Computed values

C8H6O2 in P21/c was studied in PBE0, where its calculated minimum direct energy gap equals 4.378 eV.
beta-SrGeP2O8 was studied in AM05, where its calculated minimum direct energy gap equals 4.560 eV.
Within DFT-HSE06, SnPd2SeS2 in No. 12 (remark: doubtful: it relaxed to a cell whose proportions differ from the given one's by over 8%) is found to have a calculated minimum direct energy gap of 1.025 eV.
Within PBEsol+D3(BJ), Ba4PBiO in I4mm is found to have a calculated minimum direct energy gap of 0.778 eV.
Within CAM-B3LYP, Zn4S3Te in No. 6 is found to have a calculated minimum direct energy gap of 4.575 eV.
Sc2Ti2O7 in No. 227 was studied in r2SCAN0, where its calculated minimum direct energy gap equals 5.018 eV.
C22H12S4 in No. 2 (4 GPa) was studied in HSE06+D3, where its calculated minimum direct energy gap equals 2.140 eV.
Within r2SCANh, Pb2HFBr2 in No. 115 is found to have a calculated minimum direct energy gap of 3.554 eV.
A sheet of SbTeCl was studied in DFT-HSE06, where its calculated minimum direct energy gap equals 2.529 eV.
Cu2MgI4 in No. 65 was studied in DFT-HSE06, where its calculated minimum direct energy gap equals 1.075 eV.
Cu2SnTe3 in No. 44 (+0.5% isotropic strain within the (010) plane) was studied in HISS (remark: doubtful), where its calculated minimum direct energy gap equals 0.600 eV.
MgZnMo2O8 in No. 3 was studied in HSE06@PBE, where its calculated minimum direct energy gap equals 4.215 eV.
Within DFT-HSE06, RbLi2BrCl2 in Immm (+0.8% uniaxial strain along [010]) is found to have a calculated minimum direct energy gap of 6.093 eV.
Within vdW-DF-cx, In2Ga3AlAs6 in No. 21 (+1.5% isotropic strain within the (001) plane) is found to have a calculated minimum direct energy gap of 0.204 eV.
Within HSE06@PBE, KNaTa2O6 in No. 38 (-1.5% isotropic strain within the (100) plane) is found to have a calculated minimum direct energy gap of 4.240 eV.
Within rVV10, C7H9N in No. 15 is found to have a calculated minimum direct energy gap of 3.754 eV.